formula; system; functional; remark; energy relative to the polar Pca21 phase [meV per formula unit]
Ba-doped antipolar orthorhombic Pbca Hf0.75Zr0.25O2 with 6.25% Ba on the cation sites and 3.12% charge-compensating O vacancies on the O sites; relaxed lattice parameters and positions (zero stress), one Hf23Zr7Ba2O62 SQS, no configurational averaging; DFT (PBEsol); not checked against measurements; -25.7
non-polar orthorhombic (Pbcn) Hf0.5Zr0.5O2 with Se on 1.56% of the anion sites; relaxed lattice parameters and positions (zero stress), one Hf16Zr16O63Se SQS, no configurational averaging; r²SCAN+rVV10; not checked against measurements; 60.5
monoclinic (P21/c) ZrO2 with Pr on 12.5% of the cation sites and compensating vacancies on 3.12% of the O sites; stress-free, one quasi-random Zr28Pr4O62 cell; DFT (PBEsol); "not checked against measurements; the polar phase is strongly distorted"; -10.1
Sc,W co-doped antipolar orthorhombic Pbca ZrO2 with 6.25% Sc and 3.12% W on the cation sites; relaxed lattice parameters and positions (zero stress), one Zr29Sc2WO64 SQS, no configurational averaging; HSE06 on r²SCAN+rVV10 geometries; not checked against measurements; -4.6
Al,H-codoped t-Hf0.5Zr0.5O2 (P42/nmc) with 6.25% Al on the cation sublattice and 3.12% H on the anion sublattice; relaxed lattice parameters and positions (zero stress), one Hf15Zr15Al2O62H2 SQS, no configurational averaging; DFT (LDA); "the same calculation in r2SCAN+rVV10 missed its lab check; the tetragonal cell is distorted, and is tetragonal only on average"; 6.9
antipolar orthorhombic (Pbca) Hf0.5Zr0.5O2 with C on 1.56% of the anion sites and compensating vacancies on 1.56% of the O sites; stress-free, one quasi-random Hf16Zr16CO62 cell; DFT (PBEsol); not checked against measurements; -11.4
antipolar orthorhombic (Pbca) HfO2 with Si on 6.25% of the cation sites and Sn on 6.25% of the cation sites; stress-free, one quasi-random Hf28Si2Sn2O64 cell; HSE06 on r²SCAN+rVV10 geometries; "not checked against measurements; the polar phase is strongly distorted"; 41.3
t-phase HfO2 (space group P42/nmc) with 9.38 cation% Sc and 9.38 cation% P; relaxed lattice parameters and positions (zero stress), one Hf26Sc3P3O64 SQS, no configurational averaging; DFT (PBEsol); "the same calculation in r2SCAN+rVV10 missed its lab check; the tetragonal cell is distorted, and is tetragonal only on average"; -118.4